First-principles data

LAK + Boltzmann transport with a constant mean free path predicts that ZrRhSn (space group P-62c) (r2SCAN structure) (remark: not checked against measurements) has a transverse orbital magnetoresistance ratio averaged over three axes for field times mean free path of 100 T nm of 1.1 %, a transverse orbital magnetoresistance ratio averaged over three axes for field times mean free path of 1000 T nm of 47 %, a three-axis-averaged longitudinal orbital magnetoresistance at Bλ = 100 T·nm of 0.65 % and a three-axis-averaged longitudinal orbital magnetoresistance at Bλ = 1000 T·nm of 29 %. r²SCAN + SOC + Boltzmann transport with a constant mean free path predicts that orthorhombic CuZr2Si4 (space group Cmcm, orthorhombic) (r2SCAN-optimized geometry with lattice parameters c < a < b) (remark: not checked against measurements) has a transverse orbital magnetoresistance ratio averaged over three axes for field times mean free path of 100 T nm of 3.2 %, a transverse orbital magnetoresistance ratio averaged over three axes for field times mean free path of 1000 T nm of 82 %, a three-axis-averaged longitudinal orbital magnetoresistance at Bλ = 100 T·nm of 1.2 % and a three-axis-averaged longitudinal orbital magnetoresistance at Bλ = 1000 T·nm of 18 %. HSE06 + Boltzmann transport with a constant mean free path predicts that B1 LaSe (DFT-r2SCAN optimised crystal structure) (remark: not checked against measurements; without dispersion, so weakly bound layers or chains may lie too far apart) has a transverse orbital magnetoresistance ratio averaged over three axes for field times mean free path of 100 T nm of 0.26 %, a transverse orbital magnetoresistance ratio averaged over three axes for field times mean free path of 1000 T nm of 5.5 %, a three-axis-averaged longitudinal orbital magnetoresistance at Bλ = 100 T·nm of 0.20 % and a three-axis-averaged longitudinal orbital magnetoresistance at Bλ = 1000 T·nm of 2.0 %. HSE06 + Boltzmann transport with a constant mean free path predicts that MgNi2-type Zn2Nb (DFT-r2SCAN optimised crystal structure) (remark: not checked against measurements) has a transverse orbital magnetoresistance ratio averaged over three axes for field times mean free path of 100 T nm of 2.3 %, a transverse orbital magnetoresistance ratio averaged over three axes for field times mean free path of 1000 T nm of 64 %, a three-axis-averaged longitudinal orbital magnetoresistance at Bλ = 100 T·nm of 0.57 % and a three-axis-averaged longitudinal orbital magnetoresistance at Bλ = 1000 T·nm of 10 %. r²SCAN + Boltzmann transport with a constant mean free path gives PtHg4 (space group Im-3m) (r2SCAN structure) (remark: not checked against measurements) a transverse orbital magnetoresistance ratio averaged over three axes for field times mean free path of 100 T nm of 2.5 %, a transverse orbital magnetoresistance ratio averaged over three axes for field times mean free path of 1000 T nm of 110 %, a three-axis-averaged longitudinal orbital magnetoresistance at Bλ = 100 T·nm of 1.4 % and a three-axis-averaged longitudinal orbital magnetoresistance at Bλ = 1000 T·nm of 25 %. PBEsol + Boltzmann transport with a constant mean free path gives trigonal Al2SrSi2 (space group P-3m1, trigonal) (DFT-r2SCAN optimised crystal structure) (remark: not checked against measurements) a transverse orbital magnetoresistance ratio averaged over three axes for field times mean free path of 100 T nm of 2.4 %, a transverse orbital magnetoresistance ratio averaged over three axes for field times mean free path of 1000 T nm of 84 %, a three-axis-averaged longitudinal orbital magnetoresistance at Bλ = 100 T·nm of 0.79 % and a three-axis-averaged longitudinal orbital magnetoresistance at Bλ = 1000 T·nm of 14 %. PBEsol + Boltzmann transport with a constant mean free path predicts that tetragonal Ir5Mg2SiB2 (space group P4/mbm, tetragonal) (DFT-r2SCAN optimised crystal structure) (remark: not checked against measurements) has a transverse orbital magnetoresistance ratio averaged over three axes for field times mean free path of 100 T nm of 3.7 %, a transverse orbital magnetoresistance ratio averaged over three axes for field times mean free path of 1000 T nm of 85 %, a three-axis-averaged longitudinal orbital magnetoresistance at Bλ = 100 T·nm of 2.5 % and a three-axis-averaged longitudinal orbital magnetoresistance at Bλ = 1000 T·nm of 44 %. HSE06 + Boltzmann transport with a constant mean free path gives hexagonal Ni3MgB2 (space group P6422, hexagonal) (DFT-r2SCAN optimised crystal structure) (remark: not checked against measurements) a transverse orbital magnetoresistance ratio averaged over three axes for field times mean free path of 100 T nm of 2.0 %, a transverse orbital magnetoresistance ratio averaged over three axes for field times mean free path of 1000 T nm of 64 %, a three-axis-averaged longitudinal orbital magnetoresistance at Bλ = 100 T·nm of 0.89 % and a three-axis-averaged longitudinal orbital magnetoresistance at Bλ = 1000 T·nm of 20 %.